Simulation summary

Compound & System & Functional & Ru-Al bond length (min) [Å] & max. Ru-Al bond distance [Å] & Shortest Ru–Ru bond length [Å] & Longest Ru–Ru bond length [Å] & Ru(surface)-O(adsorbate) bond distance [Å] \\
\hline
bare RuAl(110) & surface Ru atom (bonded to 6 Al and 4 Ru, and to O of the adsorbate; level with the adsorbate-free surface's top heavy atom; one of 2 alike) beside intact adsorbed OH, coverage 1.00 per nm² & r2SCAN+rVV10 & 2.50 & 2.79 & 2.89 & 3.01 & 2.23 \\